Calculated properties

r2SCAN+rVV10 run on a-SiO2 with Si-CH3 species at an areal density of 4.1 nm⁻², etch step (*O)2Si(CH3)2 + HF(g) + H2O(g) → (*O)SiF(CH3)2 + *OH + H2O(g) (HF breaking the Si-O back bond, with H2O as the proton's relay), central Si with r(Si–O) = 1.64, 1.65 Å and r(Si–C) = 1.84, 1.85 Å before reaction, scissile bond 1.65 Å, A_cell = 1.45 nm² (remark: not checked against measurements; one patch of a glass that a learned potential made; one site of one small amorphous model) finished: net energy change from separated reactants to separated products at the best site located = -1.26 eV
r2SCAN ΔSCF on r2SCAN+rVV10 geometries run on hydroxylated m-HfO2(-111) with terminal and bridging OH coverages of 2.3 and 2.3 nm⁻², C atom (in C2H5Zn; bonded to 2 H, C and Zn) of the adsorbed product of the step O-H* + ZnEt2 → O-ZnEt* + C2H6, 0.76 nm⁻² coverage (remark: its lab check passed, but had no case like this; the product may have lower forms) finished: binding energy Eb of the carbon 1s level with respect to the vacuum level of the surface without adsorbates (calibrated to one measured line) = 288.67 eV
HSE06-D3(BJ)//r2SCAN+rVV10 with a ωB97M-V cluster correction run on otherwise H-covered Si(001)-2×1, with its top layer of Ge, reaction SiHCl* → Si* + HCl(g) (elimination from an adsorbed fragment; the group's Cl leaves with one of its own H atoms) bridging the two atoms of one dimer (Ge and Ge), 2.36 nm² cell (remark: not checked against measurements) finished: energy change of reaction, final state = separated products = 2.28 eV, E_rxn, adsorbed final state, no desorption = 2.16 eV, product desorption energy = 0.11 eV
rev-vdW-DF2 run on PCl3 adsorbed on the clean NiAl(110) surface, not dissociated, surface concentration 1.08E14 cm-2 (remark: at best metastable, as a reacted form is lower in r2SCAN+rVV10) finished: shortest P-Ni bond length between adsorbate and surface = 2.13 Å
vdW-DF2 run on EtSH adsorbed on Ru(0001), with a quarter layer of O in hcp hollows (2×2), not dissociated, surface concentration 0.99E14 cm-2 finished: shortest S-Ru bond length between adsorbate and surface = 2.55 Å
r2SCAN ΔSCF run on amorphous Ga-Zn oxide (Ga:Zn = 1:1), O atom (of a hydroxyl; neighbours Ga at 1.85 Å (which has 4 O), Ga at 1.88 Å (4 O); H at 1.028 Å; 1.03 Å from the defect) at interstitial H (charge +1; as a hydroxyl; nearest metals Ga at 2.4 Å, Ga at 2.5 Å, Ga at 2.5 Å, Zn at 2.6 Å and Zn at 2.7 Å) (remark: a learned potential made the glass; without the cell's charged background, about 0.2 eV higher per unit of positive charge) finished: oxygen 1s core-level binding energy minus its mean value in the film without defects = 1.99 eV
r2SCAN+rVV10 with HSE06 band edges run on zinc-blende GaSb (space group F-43m), Cr on Ga's site, with the pure elements as reservoirs (remark: an unsure finite-size correction; not checked against measurements) finished: formation energy with the Fermi level at midgap = 1.55 eV, q minimizing the formation energy E_f(q) at EF = Eg/2 above the VBM = 0.00 e
LDA on r2SCAN+rVV10 geometries run on a free-standing (100) film of 6 cation layers cut from antipolar orthorhombic (Pbca) ZrO2, indexed on a 10.1 × 5.3 × 5.1 Å cell, at +3% biaxial strain, bare (remark: not checked against measurements) finished: bulk energy difference ΔE (equally strained parent crystal minus unstrained monoclinic P21/c) = 144.6 meV per cation
LAK on r2SCAN geometries run on amorphous oxide with a metal composition of In:Ga:Zn = 1:1:4, Zn atom (bonded to 4 O; 2.63 Å from the defect) at interstitial H (charge -1; as a hydroxyl; nearest metals Zn at 2.5 Å, Zn at 2.5 Å, Zn at 2.5 Å, Zn at 2.6 Å and Zn at 3.1 Å) (remark: such values missed their lab check; a learned potential made the glass; metals trap two of the electrons, and in HSE06 such forms are almost never as stable as charge +1; the sign means little, as η is near 1) finished: QCC C_Q for Zn-67 = 20.7 MHz
PBE0-D3(BJ)/SMD//B3LYP-D4 run on H3O⁺-assisted Si–N scission of Si(OSiH3)2(OH)-NHSiH3 (SiON cluster model) by HF in water, extra explicit H2O: 3, etchant: 1 mol/L, preassociated, mechanism: associative (remark: this method missed its lab check) finished: Gibbs energy change ΔG for forming the prereaction complex from the separated reactants at 25 °C = 15.2 kJ mol⁻¹, free energy of TS1 (Si–F formation with H transfer) relative to the isolated reactants at 25 °C = 35.0 kJ mol⁻¹, Gibbs free energy of the intermediate (adduct) relative to the separated reactants at 25 °C = -8.7 kJ mol⁻¹, Gibbs free energy of TS2 (Si–N bond cleavage) relative to the separated reactants at 25 °C = 11.4 kJ mol⁻¹, Gibbs free energy of the product complex relative to the separated reactants at 25 °C = -54.6 kJ mol⁻¹
r2SCAN-D4//ωB97X-D3(BJ) run on the gas-phase dissociative ionization e⁻ + RuBr(CO)3 → RuBr(CO)2⁺ + CO + 2 e⁻ (remark: not checked against measurements) finished: 0 K thermochemical threshold energy = 10.07 eV
PBEsol ΔSCF on r2SCAN+rVV10 geometries run on gaseous triethoxyarsine (As(OEt)3), C atom (bonded to 3 H and C; one of 3 alike), molecule in vacuo (remark: its lab check passed, but lacked some of these elements) finished: C 1s ionization potential (IP, relative to vacuum, aligned to one experimental line) = 290.59 eV, carbon 1s core-electron binding energy shift (ΔCEBE) from C bonded to 4 H in gaseous CH4 = -0.25 eV
r2SCAN ΔSCF run on low-density a-InGaZnO4 model with ρ = 5.53 g·cm⁻³, O atom (neighbours Ga at 1.82 Å (which has 4 O), Ga at 1.89 Å (5 O), Zn at 2.01 Å (5 O)), quenched structure 6, no defects (remark: not checked against measurements; a learned potential made the glass) finished: oxygen 1s core-level binding energy minus its mean value in the film without defects = -0.26 eV
rev-vdW-DF2//r2SCAN+rVV10 run on GaN (0001) face bearing NH3 on one in four first-layer Ga atoms and NH2 on all the others, once F has displaced 5.7 NH2/nm², reaction NH2(surface) + 1/2 F2(g) → F(surface) + 1/2 N2(g) + H2(g), lateral cell area of 1.05 nm² (remark: not checked against measurements; the polar slab has an unscreened field) finished: mean energy of reaction for building up this coverage from zero = -2.84 eV
optB88-vdW//r2SCAN+rVV10 run on amorphous Al2O3 with 7.2 OH per 100 Å² of surface, butylamine adsorbed, lateral cell area: 1.11 nm² (remark: not checked against measurements; one patch of a glass that a learned potential made; the slab has a lower form) finished: molecular adsorption energy (negative if bound) = -1.78 eV
RPBE on r2SCAN+rVV10 geometries run on individual Ir atom on free-standing graphene with a pore-6 defect (six atoms of one ring removed) and 6 N substitutionals on the rim sites (remark: the same calculation in r2SCAN+rVV10 missed its lab check) finished: E_ads at the most favorable site, referenced to the isolated atom, positive for binding = 4.43 eV, energy at the most stable site relative to an adatom on the pristine sheet = -3.78 eV
RPBE//r2SCAN+rVV10 run on clean (001) surface of silicon with 2×1 periodicity, reaction Si3H8(g) → Si2H5* + SiH3* (dissociative adsorption; the two halves go to facing atoms of two dimer rows) at whichever two nearby dimer atoms give the lowest path (bare Si and bare Si), 2.36 nm² slab cell (remark: not checked against measurements) finished: adsorption energy before reaction (negative if bound) = 0.19 eV, E(product, best site found) − E(separated reactants) = -1.70 eV
r2SCAN run on interstitial Ru in amorphous Y2Si2O7, EF − E_VBM = Eg/2 (remark: not checked against measurements; a learned potential made the glass) finished: stable charge state q = 2 e
r2SCAN+rVV10 run on organosilicate glass (SiCOH) with CH2 as a quarter of its bridges (modelled as Si32C16O48H32), reaction Si-O + HCl → Si-Cl + H-O of one molecule with one Si-O bond, at one 1.63 Å bond picked for a low transition state, with the attacked Si bonded to 3 O and 1 C, and the leaving O to 2 Si at an angle of 130° to the bond (remark: the glass is a bond-switching model) finished: theoretical gamma-point energy gap of the simulation cell before exposure to the molecule = 5.35 eV, theoretical supercell band gap at Γ with the unreacted molecule nearby = 5.36 eV
r2SCAN+rVV10 run on (001)-oriented polar orthorhombic Hf0.5Zr0.5O2 (space group Pca2_1) between short-circuited titanium-terminated TiN(111) electrodes, 8 cation planes thick, ordered alloy, rock-salt TiN strained to fit the film, abrupt single-domain model, polarization counted from cubic fluorite, with 1/2 F added for each outermost cation at its top interface, polarized toward the top interface, planes counted from the interface that the polarization points away from (remark: not checked against measurements) finished: out-of-plane polar displacement of cations relative to anions in cation layer 2 = 0.27 Å, out-of-plane polar displacement of cations relative to anions in cation layer 3 = 0.28 Å, out-of-plane polar displacement of cations relative to anions in cation layer 4 = 0.28 Å, out-of-plane polar displacement of cations relative to anions in cation layer 5 = 0.28 Å, out-of-plane polar displacement of cations relative to anions in cation layer 6 = 0.28 Å, out-of-plane polar displacement of cations relative to anions in cation layer 7 = 0.28 Å
rev-vdW-DF2 run on decomposition of chemisorbed or physisorbed SiF3 to surface-bound SiF2 and F on Ni/Si-terminated NiSi(111) (remark: not checked against measurements) finished: reaction energy with each species adsorbed separately = -0.27 eV
r2SCAN run on amorphous ternary oxide containing indium and zinc in a mole ratio of 1 to 1, Zn atom (bonded to 4 O; 2.95 Å from the defect) at an O vacancy holding two H (charge 0; as two H on metals; the missing O was bonded to 3 In and 1 Zn; nearest metals Zn at 1.9 Å, In at 2.1 Å, In at 2.2 Å, In at 2.7 Å and Zn at 3.2 Å) (remark: such values missed their lab check; a learned potential made the glass) finished: QCC C_Q for Zn-67 = 10.6 MHz, η (EFG) = 0.46
r2SCAN-D4/SMD//B3LYP-D4 run on Si–O bond cleavage in Si(OSiH3)2F-OSiH3 (a cluster model of SiO2) by HCl in aqueous solution, extra explicit H2O: 3, etchant: 1 mol/L, preassociated, mechanism: associative (remark: this method missed its lab check) finished: Gibbs energy change ΔG for forming the prereaction complex from the separated reactants at 25 °C = 29.3 kJ mol⁻¹, Gibbs free energy of the intermediate (adduct) relative to the separated reactants at 25 °C = 79.4 kJ mol⁻¹, relative Gibbs energy of TS2 (Si-O cleavage and H transfer, 25 °C, separated reactants = 0) = 100.0 kJ mol⁻¹, Gibbs free energy of the product complex relative to the separated reactants at 25 °C = 84.6 kJ mol⁻¹
r2SCAN-D4/SMD//B3LYP-D4 with 12 explicit outer waters run on aqueous equilibrium [SiO(OH)3]⁻ + HF ⇌ [SiF(OH)4]⁻ (remark: not checked against measurements, and ωB97M-V/SMD's mean absolute error on binding constants is 1.8 log units) finished: log K at 25 °C = 0.9
rev-vdW-DF2 run on loss of one H atom from adsorbed CH3O to the surface, forming HCHO* and H*, on Si-terminated NiSi2(111) (remark: this method missed its lab check; the barrier may be too low, as DFT didn't follow the whole path) finished: activation energy (Ea) relative to the adsorbed reactant state = 1.81 eV
HSE06 on r2SCAN geometries run on amorphous oxide with a metal composition of In:Ga:Zn = 5:1:6, Ga atom (bonded to 4 O; 3.79 Å from the defect) at interstitial H (charge +1; as a hydroxyl; nearest metals In at 2.6 Å, In at 2.6 Å, In at 2.7 Å, In at 2.8 Å and Zn at 3.5 Å) (remark: such values missed their lab check; a learned potential made the glass; includes a lasting rearrangement of the glass) finished: ⁷¹Ga C_Q = 12.9 MHz
r2SCAN molecular dynamics run on NH2- and NH-terminated a-Si3N4 (rearranged structure), one impact of a neutral 15 eV Ar atom, incident along the normal, aimed at a point 0.1 Å from the highest Si atom, on a line that passes 0.60 Å from H 0.7 Å above the top and 0.66 Å from N at the top, slab at 0 K, depths below the host's highest atom, negative above it (remark: the total energy wasn't well conserved; one trajectory, not a mean; a learned potential made the glass) finished: slab kinetic energy at 228.3 fs = 4.92 eV
ωB97X-D3(BJ) run on transition state of the gas-phase oxidative addition Rh(acac) + H2O → RhH(acac)(OH), triplet path; acac: acetylacetonate finished: breaking O–H bond length = 1.44 Å, order of the breaking oxygen-hydrogen bond from Mayer analysis = 0.33, length of the developing rhodium–oxygen bond = 2.03 Å, MBO(Rh···O) for the bond being formed = 0.61, length of the developing rhodium–hydrogen bond = 1.58 Å, MBO(Rh···H) for the bond being formed = 0.65
r2SCAN run on GaN (wurtzite), La content 33.3% of cation sites, (0001) film, equibiaxial strain +2%, one SQS realization (Ga32La16N48), single polarization domain (remark: not checked against measurements; functionals disagree widely) finished: piezoelectric tensor component e33 = 1.06 C/m²
r2SCAN+rVV10//rev-vdW-DF2 run on cyclo[C(CH2CH3)CH2CH2CH2CH] adsorbed on Rh(211) (remark: the same calculation in rev-vdW-DF2 missed its lab check; the slab's lower magnetic state isn't used) finished: Ead (negative = bound) = -2.39 eV, energy of formation from CH4(g) and H2(g) = 4.26 eV
RPBE//r2SCAN+rVV10 run on Mo(110) with a (2×1) overlayer of 0.5 ML O in threefold hollow sites, reaction SiMe3(NMe2) → SiMe3* + NMe2* (SiMe3(NMe2) = (dimethylamino)trimethylsilane), lateral cell area: 1.12 nm² (remark: r2SCAN+rVV10 missed its lab check on barriers) finished: Ea from the adsorbed state = 0.98 eV, transition-state energy referenced to the reactants at infinite separation = 1.84 eV
rev-vdW-DF2//r2SCAN+rVV10 run on Cu2O(100) with 5.6 bridging OH per nm² (a model of copper's native oxide), tricarbonyl(trimethylenemethane)ruthenium adsorbed on a full inhibitor layer of bis(dimethylamino)dimethylsilane (bound by SiMe2(NMe2)2 + H* → SiC4H12N* + C2H7N; 1.4 per nm²), 1.43 nm² cell (remark: not checked against measurements) finished: molecular adsorption energy (negative if bound) = -0.50 eV